Compound, Symmetry, System, Method, Remark, Result
YPtGa (101) surface, #62, terminated by YPt over Y, r2SCAN meta-GGA, -, isotropic surface stress f (tensile positive) 0.9 N/m
InGeTe₃, #162, substitutional arsenic impurity at the tellurium site, HSE06 hybrid DFT, further charges may be stable, (+2/-1) charge transition level above the VBM 0.25 eV; (+2/-1) charge transition level below the CBM 0.80 eV
Co₂(OH)₃Cl (110) surface, #12, terminated by half a layer of Co over H, r2SCAN+U, -, specific surface energy 0.8 J m-2
Si2ON2, Cmc21, "P on Si's site, in the growth that favours it most", r2SCAN with HSE06 band edges, -, defect formation energy E^f for a mid-gap Fermi level 1.27 eV
Ge4Te3Se, R3m, "Ge vacancy, site 9b at 0.16 0.84 0.33", HSE06 hybrid DFT, -, (0/-1) charge transition level above the VBM 0.00 eV; (0/-1) charge transition level below the CBM 0.48 eV; (-1/-2) charge transition level above the VBM 0.00 eV; (-1/-2) charge transition level below the CBM 0.48 eV
Sc2O3, Ia-3, "Ni migration by the interstitial mechanism, bixbyite, charge +2, unpaired electrons: 2", HSE06 hybrid DFT, -, 3D migration energy barrier E_m 1.87 eV
anatase TiO₂, #141, pair made of a substitutional yttrium impurity at the titanium site and a substitutional yttrium impurity at the titanium site, r2SCAN meta-GGA, -, (0/-1) charge transition level above the VBM 0.19 eV; (-1/-2) charge transition level above the VBM 0.41 eV
Ag₂SnTe₂Se, #36, "substitutional nitrogen impurity at the tellurium site, growth conditions most conducive to defect formation", r2SCAN+rVV10 with HSE06 band edges, -, defect formation energy at the valence band maximum (q = 0) 3.81 eV; defect formation energy at the valence band maximum (q = -1) 3.90 eV
Ba₂Nb₂O₇ (010) surface, #36, "terminated by O over BaO, from the bulk band edges", HSE06 hybrid DFT, -, conduction band minimum below the vacuum level 3.4 eV
La₂AuGaAl₆ (001) surface, #99, "terminated by Ga over 2 Al and, on the other side, terminated by La over Al", r2SCAN meta-GGA, -, mean surface excess energy per unit area 1.25 J m-2; mean direction-averaged surface stress (tensile positive) 0.4 N/m
AgP₁₅, #2, "substitutional sulfur impurity at the phosphorus site, 2i site, fractional coordinates 0.37, 0.55, 0.63, growth regime where this defect forms most readily", r2SCAN+rVV10 with HSE06 band edges, further charges may be stable, defect formation energy at the valence band maximum (q = +1) -0.48 eV; defect formation energy at the valence band maximum (q = 0) 0.70 eV; defect formation energy at the valence band maximum (q = -1) 1.89 eV
K₃CaHP₂O₈ (111̄) surface, #12, "terminated by half a layer of K over O, from the bulk band edges", r2SCAN meta-GGA, -, VBM depth below vacuum 5.0 eV
MoFe2P12, Pbcn, "Se on P's site, site 8d at 0.09 0.44 0.36, in the growth that favours it most", r2SCAN with HSE06 band edges, further charges may be stable, defect formation energy E^f for a mid-gap Fermi level 0.70 eV
alpha-quartz SiO₂, -, pair made of a substitutional carbon impurity at the oxygen site and a substitutional arsenic impurity at the silicon site, PBE0, As_Si–C_O can rearrange into a lower defect, (0/-1) charge transition level above the VBM 5.66 eV
ZrNiBi, #216, dilute Cu impurity, r2SCAN meta-GGA, it replaces Bi, ΔH_sol at saturation -1.30 eV; volume change ΔV -11.9 Å³ per solute atom
K₄NdDy₃Te₈, #166, "neutral neodymium vacancy, μ_Nd at the Nd-rich limit", r2SCAN+rVV10, -, formation enthalpy 7.5 eV